Simulation summary

(B₂P₃H₁₂)(BF₄) in P1, (101̄) facet by r²SCAN+rVV10 -> surface energy σ 0.18 J/m2
Ba3GeO in Pm-3m, (110) surface by r²SCAN+rVV10 -> surface energy σ 0.52 J/m2
KIrSe₂ (101̄4) in R3̄m by r²SCAN+rVV10 -> surface energy σ 0.67 J/m2
RbSc5Te8 in C2/m, (20-1) surface by r2SCAN meta-GGA (remark: may be polar) -> surface energy σ 0.33 J/m2
V₂Be₃Zn (101̄1) in P6₃/mmc by DFT (PBEsol) -> surface energy σ 2.93 J/m2
NiMn₂GaO₆ (0001) in P1 by r2SCAN meta-GGA -> surface energy σ 1.21 J/m2
γ-Si₃N₄ (310) in Fd3̄m by r²SCAN+rVV10 -> surface energy σ 3.36 J/m2; vs measured: Si3N4 (phase not stated): mean surface energy 1.8 J/m² (clean powder)
Ag₃CdIn₄ (022̄1) in R3̄m by r²SCAN+rVV10 -> surface energy σ 0.71 J/m2